Calculated properties

| formula | case | theory | remark | thermochemical threshold energy at 0 K [eV] |
|---|---|---|---|---|
| gas-phase dissociative ionization e⁻ + MoO2Cl2(py) → MoOCl2(py) + O⁺ + 2 e⁻ | py: pyridine | ωB97M-V//ωB97X-D3(BJ) | not checked against measurements; a ground state's spin is unsure | 18.99 |